At the DFT-r2SCAN level, the (101) surface of GaO (space group I4/mmm) shows an E_surf of 0.7 J/m^2.
At the DFT-r2SCAN level, a (21-30)-oriented ScAlO3 surface (space group P63cm, hexagonal) shows an E_surf of 1.4 J/m^2.
According to DFT-r2SCAN, the (11-1) surface of RuAsTe (space group P21/c) has an E_surf of 1.2 J/m^2.
According to DFT-r2SCAN, a (11-20)-oriented Al2Ti2SnGeSiO13 surface (space group P3, trigonal) has an E_surf of 1.4 J/m^2.
According to r2SCAN+rVV10, a (101)-oriented surface of Ag2Ti2VO6(PO4) (space group Pna21, orthorhombic) (remark: perhaps lowered by a distortion) has an E_surf of 1.1 J/m^2.
At the DFT-r2SCAN level, a (100)-oriented Ag3In8Ga surface (space group Pm-3m, cubic) shows an E_surf of 0.6 J/m^2.
At the DFT-r2SCAN level, a (101)-oriented ThOsSb3 surface (space group Pbcm, orthorhombic) shows an E_surf of 1.0 J/m^2.
At the r2SCAN+rVV10 level, a (211)-oriented CsTl3Br4 surface (space group Pm-3m, cubic) (remark: perhaps lowered by a distortion) shows an E_surf of 0.2 J/m^2.
According to DFT-r2SCAN, a (100)-oriented Bi8Zr3Ti5O28 surface (space group P1, triclinic) has an E_surf of 0.8 J/m^2.
At the DFT-r2SCAN level, a (001)-oriented PbTa2O6 surface (space group Pnma, orthorhombic) shows an E_surf of 0.8 J/m^2.
According to DFT-r2SCAN, a (105)-oriented Ta9Ir8AuGa2Si7 surface (space group I-4m2, tetragonal) (remark: may be polar) has an E_surf of 2.5 J/m^2.
According to DFT-r2SCAN, a (001)-oriented Sc2SnTe4 surface (space group Pnma, orthorhombic) has an E_surf of 0.4 J/m^2.
At the r2SCAN+rVV10 level, a (10-1)-oriented (S4)(S6)(As4O6)2 surface (space group Cm, monoclinic) shows an E_surf of 0.1 J/m^2.
According to DFT-r2SCAN, a (110)-oriented PbCdTe2 surface (space group I-42d, tetragonal) has an E_surf of 0.2 J/m^2.
According to DFT-r2SCAN, a (101)-oriented KCdP3 surface (space group P212121, orthorhombic) has an E_surf of 0.3 J/m^2.
According to r2SCAN+rVV10, a (101)-oriented Ag3NOF8 surface (space group P4/n, tetragonal) has an E_surf of 0.4 J/m^2.
According to DFT-r2SCAN, a (103)-oriented Ru4AlGe3 surface (space group P4/mmm, tetragonal) has an E_surf of 1.8 J/m^2.
According to DFT-r2SCAN, a (20-3)-oriented NbMo6N4 surface (space group C2/m, monoclinic) has an E_surf of 2.0 J/m^2.
At the DFT-r2SCAN level, a (021)-oriented epsilon-Ag3Sn surface shows an E_surf of 0.7 J/m^2.
At the r2SCAN+U level, a (10-11)-oriented MnS surface (space group P63/mmc, hexagonal) shows an E_surf of 0.7 J/m^2.
According to DFT-r2SCAN, the (116) surface of Cd5GeAs2S4 (space group P-4m2) has an E_surf of 0.4 J/m^2.
According to r2SCAN+rVV10, the (0001) surface of Ba4O3 (space group R-3m) has an E_surf of 0.6 J/m^2.
At the DFT-r2SCAN level, a (10-17)-oriented BaPt3 surface (space group R-3m, rhombohedral) shows an E_surf of 1.1 J/m^2.
According to DFT-PBEsol, the (100) surface of Sc3GaO (space group Pm-3m) has an E_surf of 1.3 J/m^2.